Simulation summary

With DFT-r2SCAN, we obtain for Al substituting for Si at the (112)[1-10] Σ3 symmetric tilt grain boundary in fluorite-type CoSi₂ (solute on the Si site 1.3 Å away from the interface plane, boundary area of 1.04 nm² per solute atom) (remark: not checked against measurements) a solute binding energy relative to a substitutional site in bulk CoSi₂, negative if bound of -0.58 eV.